First-principles data

| Compound | Symmetry | Functional | Result |
|---|---|---|---|
| Tl2VI4Cl2 | C2/m | HSE06 | computed Eg (direct) 1.30 eV; computed band gap in the presence of spin-orbit coupling 1.21 eV |
| monoclinic Co₃Mn₅O₁₆ | Cm | r2SCAN+U | computed band-gap energy 1.33 eV |